{"formula": "gas-phase dissociation BEtCl → BEt + Cl", "xc": "PBE0-D3(BJ)//ωB97X-D3(BJ)", "remark": "not checked against measurements", "bond dissociation energy at 0 K [eV]": 4.42}
{"formula": "the gas-phase dissociation SiEtCl3 → SiEtCl2 + Cl", "xc": "PBE0-D3(BJ)//ωB97X-D3(BJ)", "remark": "not checked against measurements", "bond dissociation energy at 0 K [eV]": 4.69}
{"formula": "the gas-phase dissociation WH2Cl → WHCl + H", "xc": "r2SCAN-D4//ωB97X-D3(BJ)", "remark": "not checked against measurements", "bond dissociation energy at 0 K [eV]": 2.95}
{"formula": "gas-phase dissociation GaH3(OMe2) → GaH2(OMe2) + H", "xc": "ωB97M-V//ωB97X-D3(BJ)", "remark": "not checked against measurements", "bond dissociation energy at 0 K [eV]": 3.52}
{"formula": "gas-phase dissociation Sn(hmds)2 → Sn(hmds) + hmds", "case": "hmds: bis(trimethylsilyl)amido", "xc": "B2GP-PLYP-D3(BJ)//ωB97X-D3(BJ)", "remark": "not checked against measurements", "bond dissociation energy at 0 K [eV]": 3.53}
{"formula": "the gas-phase dissociation Se(iPr)Cl → SeCl + iPr", "xc": "r2SCAN-D4//ωB97X-D3(BJ)", "remark": "not checked against measurements", "bond dissociation energy at 0 K [eV]": 2.32}
{"formula": "gas-phase dissociation Ir(MeCp)(CO) → Ir(CO) + MeCp", "xc": "PBE0-D3(BJ)//ωB97X-D3(BJ)", "remark": "not checked against measurements; a ground state's spin is unsure", "bond dissociation energy at 0 K [eV]": 3.20}
{"formula": "vapor-phase elimination of atomic H from CHBr3 to give CBr3", "xc": "ωB97M-V//ωB97X-D3(BJ)", "remark": "not checked against measurements", "bond dissociation energy at 0 K [eV]": 3.98}
{"formula": "vapor-phase elimination of atomic Cl from CHClI to give CHI", "xc": "CCSD(T)//ωB97X-D3(BJ)", "remark": "not checked against measurements; a ground state's spin is unsure; spin-contaminated", "bond dissociation energy at 0 K [eV]": 3.63}
{"formula": "vapor-phase elimination of atomic H from CH2ClBr to give CHClBr", "xc": "PBE0-D3(BJ)//ωB97X-D3(BJ)", "remark": "not checked against measurements", "bond dissociation energy at 0 K [eV]": 3.91}
{"formula": "the gas-phase dissociation GaMe(NHMe) → Ga(NHMe) + CH3", "xc": "B2GP-PLYP-D3(BJ)//ωB97X-D3(BJ)", "remark": "not checked against measurements", "bond dissociation energy at 0 K [eV]": 1.11}
{"formula": "gas-phase dissociation Nb(O)Me → NbMe + O", "xc": "ωB97M-V//ωB97X-D3(BJ)", "remark": "not checked against measurements", "bond dissociation energy at 0 K [eV]": 7.48}